gas-phase dissociation Nb(NMe2)4⁺ → Nb(NMe2)3 + NMe2⁺ by ωB97M-V//ωB97X-D3(BJ) (remark: not checked against measurements; a ground state's spin is unsure; the ion is taken intact, though it has a lower isomer) → dissociation energy D_0 7.41 eV
gas-phase dissociation GeMe2(NH2)⁺ → GeMe(NH2) + CH3⁺ by ωB97M-V//ωB97X-D3(BJ) (remark: not checked against measurements) → dissociation energy D_0 5.25 eV